At the rev-vdW-DF2 level, the band of the rock of CH3 bonded to O (2 modes per cell) at the reacting site after the step N-H* + Hf(MeCp)2Me(OMe) → N-Hf(MeCp)2(OMe)* + CH4 on β-Si3N4(0001) with 6.0 NH2 and 6.0 NH per nm² (1.5 nm² cell) (remark: such values missed their lab check in r2SCAN+rVV10; the product may have lower forms) shows a harmonic wavenumber (intensity-weighted mean) of 1142 cm-1.
At the PBEsol level, the band of the rock of CH3 bonded to N (the 2nd highest in wavenumber of 3 such; one mode per cell) at the reacting site after the step O-H* + SiMe2(NMe2)2 → O-SiMe2(NMe2)* + HNMe2 on (-111) facet of monoclinic HfO2 hydroxylated to 2.3 terminal and 2.3 bridging OH sites per nm² (slab model with a cell area of 1.3 nm²) (remark: such values missed their lab check in r2SCAN+rVV10; the product may have lower forms) shows a harmonic wavenumber of 1134 cm-1.
According to r2SCAN+rVV10, the band of the O-H stretch of weakly hydrogen-bonded OH bonded to Al (the lower in wavenumber of 2 such; 5 modes per cell) on AlN(0001) covered by 3/4 ML OH + 1/4 ML H2O at Al atop sites (slab model with a cell area of 1.0 nm²) (remark: the slab has an unscreened polarization field; noisy force constants) has a harmonic wavenumber (intensity-weighted mean) of 3710 cm-1 and a harmonic wavenumber with D in place of H of 2700 cm-1.
At the r2SCAN level, interstitial carbon (C_{i}) in monoclinic Ga2O3 (charge 0, at a 3-fold site of O, C1 symmetry, local vibrational mode: the 2nd highest of 2, an asymmetric Ga-C-Ga stretch) (remark: its lab check passed, but had no case like this) shows a harmonic wavenumber of 877 cm-1 and a harmonic wavenumber (¹³C in place of ¹²C at the defect's C) of 846 cm-1.